Computed values

Q: What does optB88-vdW//rev-vdW-DF2 give for breakdown of NH$_{2}$NH already adsorbed on rhodium (100) into NH$_{2}$* and NH* (remark: not checked against measurements)?
A: The reaction energy (each species adsorbed separately) is -1.62 eV.